Simulation summary

We ran r2SCAN on Mg3WIr4 [P4/mmm] and found that its V/N is 14.8 Å³/atom.